Simulation summary

1. orthorhombic Sc2TiCu2Si3 (space group #63): PBE net magnetic moment μ 0.00 μ_B/atom
2. monoclinic CaCrF5 (space group #15): r2SCAN+rVV10 net magnetic moment μ 0.00 μ_B/atom
3. monoclinic Cs5Co2O7 (space group #4): r2SCAN+U (remark: the magnetic order is undecided) net magnetic moment μ 0.00 μ_B/atom
4. orthorhombic V3AuC (space group #63): r2SCAN net magnetic moment μ 0.00 μ_B/atom